amorphous oxide with a metal composition of In:Ga:Zn = 2:3:1, Ga atom (with a share of the trapped electrons; neighbours O at 1.88, 1.89, 1.96 and 2.02 Å; nearest metal In at 2.63 Å; 1.99 Å from the defect) at an O vacancy (charge 0; the missing O was bonded to 1 In and 2 Ga; nearest metals In at 1.4 Å, Ga at 2.0 Å, Ga at 2.5 Å, Zn at 3.5 Å and Ga at 3.5 Å) | DFT (r2SCAN) (remark: a learned potential made the glass) | change in s-orbital occupation in the atomic sphere relative to the same atom in the defect-free structure 0.07
amorphous oxide with a metal composition of In:Ga:Zn = 5:1:3, Ga atom (bonded to 4 O; 2.86 Å from the defect) at interstitial H (charge -1; as a hydroxyl; nearest metals Ga at 2.4 Å, In at 2.4 Å, In at 2.7 Å, Ga at 2.9 Å and In at 2.9 Å) | DFT (r2SCAN) (remark: not checked against measurements; a learned potential made the glass; the structure isn't a minimum in HSE06; metals trap two of the electrons, and in HSE06 such forms are almost never as stable as charge +1; includes a lasting rearrangement of the glass; without the cell's charged background, about 0.2 eV higher per unit of positive charge; with the core hole its sign may differ) | initial-state Ga 1s binding energy relative to the average for gallium in the defect-free film 0.26 eV | ΔEB(Ga 1s, initial state) with respect to the same site in the defect-free cell 0.17 eV
bare cobalt(0001), reaction CoCp2 → Co(C5H5)* + C5H5* (CoCp2 = bis(cyclopentadienyl)cobalt) at a full inhibitor layer of aniline (bound by aniline → C6H6N* + ½ H2; 2.0 per nm²), 1.47 nm² cell, gas at 10 Pa | transition-state theory on optB88-vdW//r²SCAN+rVV10 (remark: not checked against measurements; a surface atom is drawn up, over an unknown barrier; an upper limit; from a constrained structure, not a true saddle; its electronic state is in doubt; the true top may be higher; with estimated vibrations) | log10 of the rate constant from the adsorbed state in s⁻¹ at 250 °C -15.8
β-Ga2O3, magnesium-for-gallium substitution (Mg_Ga), charge 0, spin 1/2, on the Ga site with 6 O at a mean 2.00 Å, about C1 symmetry, nucleus: O with 3 Ga at 1.85 to 1.93 Å, 2.78 Å from the atom with the most spin | hybrid DFT (HSE06) | ¹⁷O A-tensor eigenvalue of smallest magnitude 1.02 MHz | intermediate-magnitude principal value of the ¹⁷O hyperfine tensor 1.16 MHz | ¹⁷O principal hyperfine coupling constant (largest in magnitude) -14.6 MHz | core contribution to the ¹⁷O Fermi contact term 4.08 MHz
amorphous SiO2 with 4.1 OH per nm², etch step (*O)SiF3 + HCOOH(g) → *OH + SiF3(OCHO)(g) (HCOOH breaking the last Si-O back bond; once the site has reacted with 2 HF), at the Si that starts bonded to F at 1.56, F at 1.57, F at 1.57 and O at 1.60 Å, whose 1.60 Å bond breaks, 1.45 nm² cell | RPBE//r²SCAN+rVV10 (remark: r2SCAN+rVV10 missed its lab check on barriers; a higher saddle may lie on the way; one patch of a glass that a learned potential made; one site of one small amorphous model; the saddle covers only a later part of the step; the surface is metastable, as it has a lower form) | Ea (from the adsorbed state) 0.77 eV | transition state energy ETS referenced to the free reactants 0.86 eV
SiFCH3* → CH3* + SiF* on Si-terminated CoSi2(111) | rev-vdW-DF2 (remark: not checked against measurements) | reaction energy relative to isolated adsorbed species, without coadsorbate interactions 0.17 eV
amorphous oxide with a metal composition of In:Ga:Zn = 3:2:1, O atom (bonded to 3 In and 1 Ga at 2.00 to 2.26 Å), defect-free, quenched sample 1 | HSE06 on r²SCAN geometries (remark: such values missed their lab check; a learned potential made the glass) | electric quadrupole coupling constant C_Q of the O-17 nucleus -3.16 MHz
bare copper(111), reaction iPrOH → OiPr* + H* (by O-H scission; iPrOH = isopropanol), 0.88 nm² cell, gas at 10 Pa | transition-state theory on rev-vdW-DF2//r²SCAN+rVV10 (remark: this method missed its lab check on sticking probabilities) | Arrhenius activation energy of the reaction from the adsorbed state at 250 °C 0.93 eV | log10 of the rate constant from the adsorbed state in s⁻¹ at 250 °C 3.9 | log kb (base 10, backward reaction, s⁻¹) at 250 °C 3.9 | base-10 logarithm of the reactive sticking coefficient, 250 °C -8.2